DFT results

underdense amorphous InGaZnO$_4$ of density 4.75 g/cm³, O atom (bonded to 1 Ga and 2 Zn; 3.11 Å from the defect) at an O vacancy holding one H (charge +1; as H on metal; the missing O was bonded to 1 Ga and 3 Zn; nearest metals Ga at 1.7 Å, Zn at 2.0 Å, Zn at 2.3 Å, Zn at 2.6 Å and Ga at 3.8 Å) by r2SCAN (remark: not checked against measurements; a learned potential made the glass; without the cell's charged background, about 0.2 eV higher per unit of positive charge; with the core hole its sign may differ) -> initial-state O 1s binding energy relative to the average for oxygen in the defect-free film 0.29 eV, ΔE$_B$(O 1s, initial state) with respect to the same site in the defect-free cell 0.47 eV
Al-doped Pbcn HfO$_2$ (6.25 cat.% Al) with compensating O vacancies on 1.56% of O sites, film constrained in plane to the (111) net of the polar phase, biaxially strained by +2%, own lowest-energy orientation, alloy modeled by one Hf$_{30}$Al$_2$O$_{63}$ SQS by r2SCAN+rVV10 (remark: not checked against measurements) -> short lattice constant of the pseudocubic cell 4.979 Å, median of the three pseudocubic lattice parameters 5.145 Å, longest pseudocubic lattice parameter 5.520 Å
Ti-doped monoclinic ZrO$_2$ (P21/c) with 6.25% of cation sites substituted, film constrained in plane to the (001) net of the polar phase, biaxially strained by -2%, own lowest-energy orientation, alloy modeled by one Zr$_{30}$Ti$_2$O$_{64}$ SQS by r2SCAN+rVV10 -> Born effective charge Z* of Ti (average) 5.24 e, Born effective charge Z* of Zr (average) 5.34 e, Born effective charge Z* of O (average) -2.67 e
P substituting for Al at the coincidence interface of Al$_3$Sc(111) with N-terminated TiN(111), area per solute 0.87 nm², supercell with 1:4 surface cells, rotation angle 0°, in-plane strains in TiN of -3.4% and -3.4% by PBEsol (remark: the same calculation in r2SCAN missed its lab check; an idealized interface, with no sites tried inside the TiN; the conductor would break within itself first) -> Rice-Wang change in work of separation per solute atom, solute on the Al$_3$Sc fracture surface (negative if embrittling) -0.84 eV
interstitial H in the Ir(111) subsurface, 1.7 H/nm², most stable site at depth ≤ 2.15 Å by RPBE on rescaled rev-vdW-DF2 geometries (remark: the same calculation in rev-vdW-DF2 missed its lab check on pure metals) -> absorption energy of H relative to ½ H$_2$(g) (negative = exothermic) 1.22 eV, ΔE relative to on-surface H 1.58 eV
CH$_2$CHCH$_2$/PtSi(011), Si-terminated (axes b < a < c), surface cell area 1.58 nm² by rev-vdW-DF2 (remark: not checked against measurements; the surface itself rearranges) -> average formation energy per adsorbate at a coverage of 7.6 nm⁻², relative to gas-phase CH$_4$ and H$_2$ 2.92 eV
the reaction Rh(Cp)* + H* → Rh* + CpH* on Si-terminated MnP-type RhSi(011) (axes b < a < c) by optB88-vdW//rev-vdW-DF2 (remark: the same calculation in rev-vdW-DF2 missed its lab check; the path may rise further; only an estimate, as no saddle converged) -> E$_{act}$ vs. separately adsorbed reactants 2.32 eV
reaction Ru(C6H6)(tmm)(g) + 2 CH3OH(g) → Ru(s) + 5 C2H4(g) + 2 CO(g), tmm: trimethylenemethane by RPBE//rev-vdW-DF2 (remark: this method missed its lab check, putting depositions too far uphill) -> electronic contribution to the reaction energy 1.60 eV, free energy of reaction, ΔG$_r$, at 200 °C and a partial pressure of 1 bar for each gas -1.98 eV, free energy of reaction, ΔG$_r$, at 300 °C and a partial pressure of 1 bar for each gas -2.64 eV, free energy of reaction, ΔG$_r$, at 400 °C and a partial pressure of 1 bar for each gas -3.30 eV
WF6 adsorbed on bare GaAs(110), coverage 0.74 per nm², intact by ωB97M-V//r2SCAN+rVV10 (remark: the same calculation in r2SCAN+rVV10 missed its lab check) -> adsorbate binding energy E$_b$ (more negative = stronger binding) -0.55 eV
clean TiN (100) facet, reaction [C5H7O2]* + Ru(C6H6)(chd) → [C5H7O2]Ru(C6H6)* + chd (Ru(C6H6)(chd) = (benzene)(1,3-cyclohexadiene)ruthenium) at a full inhibitor layer of acetylacetone (enol) (bound by Hacac → C5H7O2* + ½ H2; 3.4 per nm²), less one molecule per cell,, 1.78 nm² supercell by optB88-vdW//r2SCAN+rVV10 (remark: not checked against measurements; a higher saddle may lie on the way; from a constrained structure, not a true saddle) -> TS energy relative to separated reactants 2.25 eV
reaction 2 Ir(EtCp)(cod)(g) + 9 Al(CH3)3(g) → Ir2Al9(s) + 57/2 C2H4(g) + 9/2 H2(g), cod: 1,5-cyclooctadiene by optB88-vdW//rev-vdW-DF2 (remark: this method missed its lab check, putting depositions too far uphill) -> electronic contribution to the reaction energy 12.73 eV, free energy of reaction, ΔG$_r$, at 200 °C and a partial pressure of 1 bar for each gas -2.37 eV, free energy of reaction, ΔG$_r$, at 300 °C and a partial pressure of 1 bar for each gas -5.21 eV, free energy of reaction, ΔG$_r$, at 400 °C and a partial pressure of 1 bar for each gas -8.00 eV
shorted Hf$_{0.5}$Zr$_{0.5}$O$_2$-based FeCAP (Pca21 phase, (001) orientation) with CoSi$_2$(001) electrodes terminated by cobalt, 8 cation planes thick, ordered alloy, fluorite-type CoSi2 strained to fit the film, abrupt single-domain model, polarization counted from cubic fluorite, planes counted from the interface that the polarization points away from by r2SCAN+rVV10 (remark: not checked against measurements; the electrode is strained by up to 5.1%) -> cation–anion polar displacement along the film normal in cation plane 2 0.35 Å, cation–anion polar displacement along the film normal in cation plane 3 0.36 Å, cation–anion polar displacement along the film normal in cation plane 4 0.36 Å, cation–anion polar displacement along the film normal in cation plane 5 0.36 Å, cation–anion polar displacement along the film normal in cation plane 6 0.37 Å, cation–anion polar displacement along the film normal in cation plane 7 0.39 Å
amorphous SiO$_2$ with 4.1 OH per 100 Å² of surface, tetrakis(dimethylamido)zirconium adsorbed on a full inhibitor layer of (dimethylamino)trimethylsilane (bound by SiMe3(NMe2) + H* → SiC3H9* + C2H7N; 2.8 per nm²), less one molecule per cell,, 1.45 nm² supercell by transition-state theory on rev-vdW-DF2//r2SCAN+rVV10 (remark: not checked against measurements; one patch of a glass that a learned potential made; the slab has a lower form; with estimated vibrations) -> log10 of the rate coefficient for molecular desorption in s⁻¹ at 150 °C 12.1
adsorbed tantalum cluster of 6 atoms on single-layer MoS$_2$, prior to any reaction with the substrate by rev-vdW-DF2 (remark: the same calculation in r2SCAN+rVV10 missed its lab check; rests on an intact structure that is metastable against reacting with the surface) -> energy of the heaped or upright form less the flat-lying form -2.77 eV
cubic diamond (C), $\mathrm{Fe_{C}}$, uncharged by r2SCAN -> separation between the iron atom and each of its 4 nearest carbon atoms 1.74 Å, radial force constant k$_r$ between Fe and each of its 4 nearest C neighbours 28.1 eV/Å²
the gas-phase reaction Si(CH3)3(OCH(CH2N(CH3)2)(CH3)) → Si(CH3)3(OCH(CH2NCH3)(CH3)) + CH3 by r2SCAN+rVV10//PBE0-D3(BJ) (remark: not checked against measurements) -> reaction enthalpy Δ$_r$H at T = 298 K 286.7 kJ/mol
aqueous conversion of [RuF(OH)3(H2O)2] (octahedral, triplet) to [RuF(OH)3(H2O)2] (octahedral, singlet) by ωB97M-V/SMD//B3LYP-D4 with no outer waters (remark: not checked against measurements) -> change in standard Gibbs free energy at 25 °C 30.3 kJ/mol
4H-SiC (P6$_3$mc), $\mathrm{H_{i}}$–$\mathrm{C_{Si}}$ pair, 4H polytype, charge 0, spin 1/2, on the hexagonal site of Si, about Cs symmetry, nucleus: Si with 4 C at 1.88 to 1.94 Å, 3.05 Å from the atom with the most spin, mean of 2 alike by HSE06 (remark: the isotropic part lacks core polarization) -> isotropic HFCC of ²⁹Si -22.5 MHz, anisotropic HF interaction constant b for ²⁹Si (defined by A∥ = a + 2b) -1.65 MHz
gaseous TeO, name: tellurium monoxide by ωB97X-D3(BJ) -> r(Te-O) 1.804 Å
the gas-phase dissociative electron attachment e⁻ + SiH3(NMe2) → SiH3 + NMe2⁻ by PBE0-D3(BJ)//ωB97X-D3(BJ) (remark: not checked against measurements) -> 0 K thermochemical threshold energy 3.20 eV
Mo(110) with 0.9 F per nm² on its terrace, etch step *MoOF2 + *F → MoOF3(g) (the Mo is an adatom, and takes F from the terrace), 1.12 nm² cell by transition-state theory on RPBE//r2SCAN+rVV10 (remark: not checked against measurements; the products lie above the transition state) -> log10 of the barrier-crossing rate constant in s⁻¹ at 25 °C 5.1, log10 of the barrier-crossing rate constant in s⁻¹ at 250 °C 8.3, log10 of the barrier-crossing rate constant in s⁻¹ at 600 °C 9.9
Ga + Se system (two neutral atoms in free space), zero of energy at infinitely separated atoms, lowest electronic state obtained by scalar-relativistic Hartree-Fock (remark: not checked against measurements) -> V(r = 1.2 Å) 44.80 eV, V(r = 1.3 Å) 28.65 eV, V(r = 1.4 Å) 17.89 eV, V(r = 1.5 Å) 10.66 eV, V(r = 1.6 Å) 5.821 eV, V(r = 1.8 Å) 0.624 eV
[Ge(C$_2$H$_3$O$_2$)(OH)$_4$]⁻(aq), trigonal bipyramidal, singlet, ligand bound by 1 carboxyl O; ligand, in any protonation state: acetate by B3LYP-D4/C-PCM with 12 explicit outer waters -> ⟨r(Ge–O_carboxyl)⟩ 2.106 Å, Ge–O(H) bond length (avg.) 1.810 Å, count of donated hydrogen bonds to outer-sphere water 3, H-bond count with outer waters (solute as acceptor) 6
Ga$_2$O$_3$ in the amorphous state, O atom (bonded to 3 Ga; 3.20 Å from the defect) at interstitial H (charge -1; as a hydroxyl; nearest metals Ga at 2.4 Å, Ga at 2.4 Å, Ga at 2.8 Å, Ga at 3.0 Å and Ga at 3.3 Å) by r2SCAN (remark: such values missed their lab check; a learned potential made the glass; metals trap two of the electrons, and in HSE06 such forms are almost never as stable as charge +1; includes a lasting rearrangement of the glass) -> ¹⁷O quadrupolar coupling constant C_Q 5.49 MHz, EFG asymmetry parameter η 0.58